DFT results

DFT (PBEsol) run on Al₃NiZr₂ (R3̄m) finished: ω_log = 18.0 meV, defect-free London length λ_L = 76 nm, clean-limit coherence length = 616 nm, λ⟨ω²⟩ = 181 meV²